DFT results

amorphous HfO$_{2}$ with 6.7 OH per 100 Å² of surface, reaction [C6H6N]* + InMe3 → Me* + [C6H6N]InMe2 (InMe3 = trimethylindium) at a full inhibitor layer of aniline (bound by aniline + OH* → C6H6N* + H2O; 4.2 per nm²), at a gas pressure of 10 Pa, in a 1.19 nm² simulation cell
functional: transition-state theory on HSE06-D3(BJ)//r2SCAN+rVV10
remark: not checked against measurements; one patch of a glass that a learned potential made; with estimated vibrations
log10 of the site-normalised net rate (s⁻¹) at 150 °C, parallel reactions not considered: -17.7
log10 of the site-normalised net rate (s⁻¹) at 250 °C, parallel reactions not considered: -14.9
log10 of the site-normalised net rate (s⁻¹) at 350 °C, parallel reactions not considered: -13.0

amorphous SiO2 with 4.1 OH per nm², reaction [C6H5O]* + MoO2Cl2 → Cl* + [C6H5O]MoO2Cl at a full inhibitor layer of phenol (bound by phenol + OH* → C6H5O* + H2O; 4.1 per nm²), 1.45 nm² cell, gas at 10 Pa
functional: transition-state theory on HSE06-D3(BJ)//r2SCAN+rVV10
remark: not checked against measurements; one patch of a glass that a learned potential made; the slab has a lower form; with estimated vibrations
log10 of the site-normalised net rate (s⁻¹) at 250 °C, parallel reactions not considered: -17.2
log10 of the site-normalised net rate (s⁻¹) at 400 °C, parallel reactions not considered: -13.4
log10 of the site-normalised net rate (s⁻¹) at 550 °C, parallel reactions not considered: -11.0

bare W(110), reaction Hf(NMe2)4 → C8H23HfN4* + H* (by C-H scission; Hf(NMe2)4 = tetrakis(dimethylamido)hafnium) at a full inhibitor layer of CF3C2H4SH (bound by CF3C2H4SH → C3H4SF3* + ½ H2; 6.1 per nm²), less one molecule per cell,, 1.48 nm² cell, gas at 10 Pa
functional: transition-state theory on rev-vdW-DF2//r2SCAN+rVV10
remark: not checked against measurements; the reference layer relaxed to a lower form; with estimated vibrations
log10 of the site-normalised net rate (s⁻¹) at 150 °C, parallel reactions not considered: -32.5
log10 of the site-normalised net rate (s⁻¹) at 250 °C, parallel reactions not considered: -27.6
log10 of the site-normalised net rate (s⁻¹) at 350 °C, parallel reactions not considered: -24.2

TiN(111), with a full layer of O in the places of the next N, and H on one O in three, reaction C6H11O* + H* → C6H12O at a full inhibitor layer of 3-hexyne (bound by hexyne + H* → C6H11*; 3.1 per nm²), 1.62 nm² cell
functional: transition-state theory on rev-vdW-DF2//r2SCAN+rVV10
remark: r2SCAN+rVV10 missed its lab check on layers' densities and losses; the loss may only thin the layer
log10 of the site-normalised net rate (s⁻¹) at 150 °C, parallel reactions not considered: -7.0
log10 of the site-normalised net rate (s⁻¹) at 250 °C, parallel reactions not considered: -2.3
log10 of the site-normalised net rate (s⁻¹) at 350 °C, parallel reactions not considered: 0.3
log10 of the site-normalised net rate (s⁻¹) at 450 °C, parallel reactions not considered: 2.1

bare Cu(111) surface, reaction [C4H11O3Si]H* + Ru(EtCp)2 → [C4H11O3Si]Ru(EtCp)* + EtCpH (Ru(EtCp)2 = bis(ethylcyclopentadienyl)ruthenium) at a full inhibitor layer of butyltrihydroxysilane (bound by Si(nBu)(OH)3 → SiC4H11O3* + ½ H2; 5.4 per nm²), at a gas pressure of 10 Pa, in a 1.48 nm² simulation cell
functional: transition-state theory on r2SCAN+rVV10
remark: not checked against measurements; from a constrained structure, not a true saddle; the final products' energy is unknown; the reference layer relaxed to a lower form; with estimated vibrations
log10 of the site-normalised net rate (s⁻¹) at 150 °C, parallel reactions not considered: -76.7
log10 of the site-normalised net rate (s⁻¹) at 250 °C, parallel reactions not considered: -62.2
log10 of the site-normalised net rate (s⁻¹) at 350 °C, parallel reactions not considered: -52.3

amorphous Si3N4 with 4.3 NH2 and 4.3 NH per nm², carrying the product of N-H* + MoCp2H2 → N-MoH2(C5H5)* + CpH, reaction MoH2(C5H5)* + H2 → MoH3* + CpH, at a gas pressure of 10 Pa, in a 1.16 nm² simulation cell
functional: transition-state theory on r2SCAN+rVV10
remark: not checked against measurements; a lower path may exist; includes a rearrangement of the surface; its edge-sharing tetrahedra may be unusually reactive; one patch of a glass that a learned potential made; the product can fall back, so it assumes a further step that takes 1 s; the slab has a lower form; with estimated vibrations
log10 of the site-normalised net rate (s⁻¹) at 150 °C, parallel reactions not considered: -17.1
log10 of the site-normalised net rate (s⁻¹) at 250 °C, parallel reactions not considered: -16.1
log10 of the site-normalised net rate (s⁻¹) at 350 °C, parallel reactions not considered: -14.8
log10 of the site-normalised net rate (s⁻¹) at 450 °C, parallel reactions not considered: -11.9

bare Ru(0001) surface, reaction C12H28NSi* → CH2* + C11H26NSi* at a full inhibitor layer of (dimethylamino)dimethyl(octyl)silane (bound by SiMe2(nOct)(NMe2) → SiC12H28N* + ½ H2; 1.9 per nm²), surface cell area 1.57 nm²
functional: transition-state theory on rev-vdW-DF2//r2SCAN+rVV10
remark: r2SCAN+rVV10 missed its lab check on layers' densities and losses; faster ways of decomposing weren't searched; some of the layer's molecules broke further as it was packed; the product can fall back, so it assumes a further step that takes 1 s; the products may lie far above their lowest places; the reference surface relaxed to a lower form; with estimated vibrations
log10 of the site-normalised net rate (s⁻¹) at 150 °C, parallel reactions not considered: 0.4
log10 of the site-normalised net rate (s⁻¹) at 250 °C, parallel reactions not considered: 0.3
log10 of the site-normalised net rate (s⁻¹) at 350 °C, parallel reactions not considered: 0.2
log10 of the site-normalised net rate (s⁻¹) at 450 °C, parallel reactions not considered: 0.1

Mo(110)-(2×1)-O (0.5 ML, threefold hollow sites), reaction [C4H9S]* + MoO2Cl2 → Cl* + [C4H9S]MoO2Cl at a full inhibitor layer of butanethiol (bound by BuSH → C4H9S* + ½ H2; 5.0 per nm²), less one molecule per cell,, at a gas pressure of 10 Pa, in a 1.82 nm² simulation cell
functional: transition-state theory on r2SCAN+rVV10
remark: not checked against measurements; from a constrained structure, not a true saddle; the products lie above the transition state; the reference layer relaxed to a lower form; the separated products may be too high; the top may be a constrained point on the way into the layer; with estimated vibrations
log10 of the site-normalised net rate (s⁻¹) at 250 °C, parallel reactions not considered: -2.8
log10 of the site-normalised net rate (s⁻¹) at 400 °C, parallel reactions not considered: -0.9
log10 of the site-normalised net rate (s⁻¹) at 550 °C, parallel reactions not considered: 0.2